Computed values

BaSb2O6 in P-31m by r²SCAN for the defects, against the other code's G0W0 band edges -> depth of the n-type pinning level below the G₀W₀ quasiparticle CBM -0.62 eV